Task: estimate the GGA-PBEsol result for Al substituting for Zn in CoPtZn2 (P4/mmm) (1 in 16).
Answer: substitution energy -1.19 eV

Q: What does HSE give for a lead atom occupying a silver lattice site in L12 Pt3Ag (substituted fraction x = 1/8) (remark: doubtful: it includes the strain energy of another functional's geometry)?
A: The substitution energy is -0.46 eV.

Q: What does optB88-vdW give for a platinum atom occupying a rhodium lattice site (next to 10 Ir and 2 Rh) in Ir5Rh3 (Cmmm) (substituted fraction x = 1/12) (remark: doubtful: it includes the strain energy of another functional's geometry)?
A: The substitution energy is 0.31 eV.

Task: estimate the MACE-MPA-0+D3(BJ) (machine-learned potential) result for a selenium atom occupying an oxygen lattice site (next to 2 Ge and 1 Sn) in SnGeO4 (Cmmm) (substituted fraction x = 1/16).
Answer: substitution energy 4.97 eV

Q: What does DFT-LDA give for S substituting for O (5-fold site) in Na2BaMgP2O8 (P-3) (1 in 24) (remark: doubtful: it includes the strain energy of another functional's geometry)?
A: The substitution energy is 3.68 eV.

Q: What does DFT-LDA give for Al substituting for Ga in Mg2RuGa3 (R-3m) (1 in 12) (remark: doubtful: it includes the strain energy of another functional's geometry)?
A: The substitution energy is -0.06 eV.

Q: What does PET-OMat-S (machine-learned potential) give for a gallium atom occupying a boron lattice site in Nb3B2 (P4/mbm) (substituted fraction x = 1/12)?
A: The substitution energy is 1.81 eV.

Task: estimate the rVV10 result for a copper atom occupying a germanium lattice site in MnGaGe (P4/nmm) (substituted fraction x = 1/8) (remark: doubtful: it includes the strain energy of another functional's geometry).
Answer: substitution energy -0.03 eV

Q: What does r2SCAN+rVV10 give for an antimony atom occupying a tin lattice site (site 2 of 4) in Pb2Sn4Se5Te (P3m1) (substituted fraction x = 1/12)?
A: The substitution energy is 1.21 eV.

Q: What does HSE give for a copper atom occupying a palladium lattice site in PdCo3SiGe3 (Cm) (substituted fraction x = 1/4)?
A: The substitution energy is 1.05 eV.

Q: What does GGA-PBEsol give for Zr substituting for Ti (site 1 of 2) in Ti4BiN2S (P-6m2) (1 in 16)?
A: The substitution energy is 0.07 eV.

Task: estimate the MACE-MPA-0 (machine-learned potential) result for Ga substituting for Zn in Ca2ZnN2 (I4/mmm) (1 in 5).
Answer: substitution energy -0.01 eV

Task: estimate the rVV10 result for a bromine atom occupying a selenium lattice site (6-fold site) in As8Se3 (R-3m) (substituted fraction x = 1/12).
Answer: substitution energy -0.16 eV

Task: estimate the vdW-DF result for an iron atom occupying a rhodium lattice site in LiRhF6 (R-3) (substituted fraction x = 1/4) (remark: doubtful: it includes the strain energy of another functional's geometry).
Answer: substitution energy -2.30 eV

Q: What does PET-OMAD-S (machine-learned potential) give for a cadmium atom occupying a magnesium lattice site (next to 1 Ca and 11 Mg) in CaMg8 (I4/mmm) (substituted fraction x = 1/24)?
A: The substitution energy is -0.33 eV.

Q: What does HSE give for a bismuth atom occupying a silicon lattice site in HfWSi (Pnma) (substituted fraction x = 1/8)?
A: The substitution energy is 3.84 eV.

Task: estimate the r2SCAN+SOC result for Hf substituting for In in PtIn2 (Fm-3m) (1 in 16) (remark: doubtful).
Answer: substitution energy -0.63 eV

Q: What does HSE give for Cu substituting for Cd in K2BaCd2Te4 (P-1) (1 in 6) (remark: doubtful: it includes the strain energy of another functional's geometry)?
A: The substitution energy is 1.61 eV.

Q: What does r²SCAN give for a molybdenum atom occupying a titanium lattice site in TiS2 (I41/amd) (substituted fraction x = 1/8)?
A: The substitution energy is 2.84 eV.

Q: What does PET-OMat-S (machine-learned potential) give for Cl substituting for Te (site 2 of 2) in Pt2S2SeTe (P3m1) (1 in 6) (remark: doubtful: it includes the strain energy of another functional's geometry)?
A: The substitution energy is -0.04 eV.

Q: What does HSE give for In substituting for Mg in Mg2SiO4 (Fd-3m) (1 in 16) (remark: doubtful: it includes the strain energy of another functional's geometry)?
A: The substitution energy is 6.34 eV.

Task: estimate the MACE-MPA-0 (machine-learned potential) result for Ni substituting for Ir in Mg3Ir2Cu (C2/m) (1 in 8).
Answer: substitution energy 0.26 eV

Task: estimate the GAM result for P substituting for Sb in FrMnSb (P4/nmm) (1 in 8) (remark: doubtful: it includes the strain energy of another functional's geometry).
Answer: substitution energy -0.07 eV

Task: estimate the r2SCAN+rVV10 result for a tungsten atom occupying a vanadium lattice site in KVCl6 (F-43m) (substituted fraction x = 1/4) (remark: doubtful).
Answer: substitution energy 0.41 eV

Task: estimate the HSE result for a cadmium atom occupying a palladium lattice site (8-fold site) in Mg3Pd4Al2 (P-3m1) (substituted fraction x = 1/16) (remark: doubtful).
Answer: substitution energy 2.08 eV

Q: What does HSE give for a tin atom occupying an aluminum lattice site in TaFe2Al (P4/mmm) (substituted fraction x = 1/8) (remark: doubtful: it includes the strain energy of another functional's geometry)?
A: The substitution energy is 2.58 eV.

Q: What does PET-MAD-S 1.6+D3(BJ) (machine-learned potential) give for a selenium atom occupying a phosphorus lattice site (site 1 of 5) in Al3B5P5As3 (P3m1) (substituted fraction x = 1/15) (remark: doubtful: the cells may differ in a second way, such as a distortion that only some of them made, so their differences needn't come from the stated change)?
A: The substitution energy is 0.80 eV.

Task: estimate the r²SCAN result for Y substituting for Yb (9-fold site) in Yb5Ag3 (Fmmm) (1 in 20) (remark: doubtful: it includes the strain energy of another functional's geometry).
Answer: substitution energy 0.37 eV

Task: estimate the GGA-PBEsol result for Lu substituting for In in Pd3In (Pm-3m) (1 in 8).
Answer: substitution energy -1.82 eV

Task: estimate the DFT-LDA result for an aluminum atom occupying a platinum lattice site (next to 5 Ag and 3 Pt) in Sr2Pt5Ag5 (Pmmm) (substituted fraction x = 1/10) (remark: doubtful: it includes the strain energy of another functional's geometry).
Answer: substitution energy -1.10 eV

Task: estimate the GGA-PBEsol result for a bromine atom occupying a selenium lattice site in Ga2Se2Te (I41md) (substituted fraction x = 1/16) (remark: doubtful).
Answer: substitution energy 0.94 eV

Task: estimate the r²SCAN result for a tin atom occupying a platinum lattice site in A15 Cr3Pt (Pm-3n) (substituted fraction x = 1/8).
Answer: substitution energy 1.03 eV